TiNb2Al2 (P4/mbm), Mn substituting for Ti, 1 in 6 by hybrid DFT (HSE06) => DOS near EF (about ±0.4 eV) 0.509 states/eV per atom, spin polarization around the Fermi energy 3.37 %, largest single-site spin moment (m_max) 4.319 μ_B
Ca-Mg-Pt-Al compound CaMgPt2Al (I-4m2, no. 119) by DFT-PBEsol => DOS near EF (about ±0.2 eV) 0.404 states/eV per atom
W2MoGe2Si4 (I4mm, no. 107), neutral antisite W on the Mo sublattice (W_Mo), 36-atom cell by BEEF-vdW => DOS near EF (about ±0.4 eV) 0.172 states/eV per atom
Zr-Fe-Al compound Zr2FeAl3 (R-3m, no. 166), Zr-site Ta (Ta_Zr), 1 in 8 by DFT-PBEsol => ΔE_sub 0.65 eV
Zr-Ti-Zn compound Zr5TiZn4 (P4/mmm, no. 123), (110)-oriented surface, 9.2 Å film by DFT (r2SCAN) => average distance from each atom to its closest neighbor 2.818 Å, slab thickness between the outermost nuclei 7.075 Å, shortest nearest-neighbor distance 2.746 Å
Sc-Ni-Pt-Au compound Sc9Ni3PtAu5 (Cm, no. 8), far pair by MS1 => DOS near EF (about ±0.4 eV) 0.644 states/eV per atom
CdSn3Se4 (cadmium tin selenide) (R-3m, no. 166) by hybrid DFT (HSE06) => calculated minimum vertical band gap 0.146 eV
Mg3TiTa3N8 (magnesium titanium tantalum nitride) (R-3m, no. 166), neutral Mg self-interstitial (Mg_i), 30-atom cell by vdW-DF2 => DOS near EF (about ±0.4 eV) 0.271 states/eV per atom
La5TlS4 (I4/m) by DFT (r2SCAN) => calculated bandgap energy 0.00 eV
Ba4PtP (C2/c), (001) surface, 9.5 Å film by PET-OMAD-S (machine-learned potential) => surface energy γ 0.22 J m-2
BaSrRhGe (R3m), neutral N interstitial, 28-atom cell by HISS => DOS near EF (about ±0.4 eV) 0.733 states/eV per atom
ZrTiN (C2/m), (010) surface, 4.7 Å film by hybrid DFT (HSE06) (remark: doubtful: it includes the strain energy of another functional's geometry) => surface energy γ 2.27 J m-2
HfTiAsP(11-20) (P-3m1, no. 164), 5.4 Å film by hybrid DFT (HSE06) => workfunction 4.15 eV
GeSbTe3 (R3m), sheet, 3 layers by DFT (r2SCAN) (remark: doubtful) => workfunction 4.94 eV
Ti3SiC(001) (Pnma, no. 62), 17.6 Å film by hybrid DFT (HSE06) => DOS near EF (about ±0.2 eV) 0.496 states/eV per atom
AuSn4Sb3 (Pmn21), (110) surface, 12.0 Å film by r2SCAN+SOC => E_vac − E_CBM 4.32 eV